DFT results

## IrGe (No. 62)
r²SCAN results
pressure derivative of the highest zone-centre vibrational frequency: 1.73 cm⁻¹ per GPa
mode Grüneisen parameter γ_i for the highest zone-centre optical mode: 1.20
pressure coefficient of the highest-frequency Raman mode: 1.75 cm⁻¹ per GPa
lowest mode Grüneisen parameter among Γ-point phonons above 50 cm⁻¹: 1.20
bulk modulus under hydrostatic pressure: 182 GPa
highest Γ-point phonon frequency without LO–TO splitting: 263 cm⁻¹